compound  space group  system  theory  result
Rb3Na2NpO6  C2/m  237Np Mössbauer spectrum  r2SCAN  Np Mössbauer isomer shift with respect to NpAl2 -81 mm/s; nuclear quadrupole coupling constant of neptunium 5.72 mm/s; principal component of the electric field gradient at the neptunium site 2.92 ×10²¹ V/m²; asymmetry parameter of the electric field gradient at Np 0.35
EuK6Br8  Fm-3m  -  r2SCAN+rVV10 shifted to the HSE06 gap  direct absorption edge (α = 10 μm⁻¹) 7.65 eV; direct-transition absorption coefficient α(589 nm) 0.00 per μm; ideal solar cell efficiency η (thickness L = 0.5 μm, direct absorption) 0.3 %